First-principles data

DFT (PBEsol) predicts that the Fe-Co-Ni-Pd compound Fe2Co2Ni3Pd3 (Pm) (1/1 superlattice) has an average distance from Ni to its 12 nearest neighbors of 2.579 Å and an average distance from Pd to its 12 nearest neighbors of 2.590 Å.
r2SCAN meta-GGA gives NbNiPt (Pmmn) (2 + 2 superlattice) an average distance from Ni to its 12 nearest neighbors of 2.715 Å.
r2SCAN meta-GGA gives the Sc-Ni-Ru-Ga compound Sc2NiRuGa2 (Pmma) (2/2 superlattice) an average distance from Ni to its 12 nearest neighbors of 2.756 Å.
DFT (PBEsol) gives the Fe-Co-Ni-Ir compound Fe2CoNi2Ir7 (Cmm2) (2/2 superlattice) an average distance from Ni to its 12 nearest neighbors of 2.596 Å.
r2SCAN meta-GGA predicts that the Ir-Ni-Au compound Ir3NiAu (P2/m) (1/1 superlattice) has an average distance from Ni to its 12 nearest neighbors of 2.726 Å and an average distance from Au to its 12 nearest neighbors of 2.735 Å.
DFT (PBEsol) gives the Co-Ni-Pt-Al compound Co2Ni3Pt3Al4 (Pc) (2/2 superlattice) an average distance from Ni to its 12 nearest neighbors of 2.608 Å and an average distance from Pt to its 12 nearest neighbors of 2.648 Å.